DFT (PBEsol) run on Hf8NiAg3 (space group P4/mmm) finished: ΔEf = -0.19 eV per atom
RPA@r²SCAN run on AuZn5 (space group P-62m, #189) finished: ΔEf = -0.13 eV per atom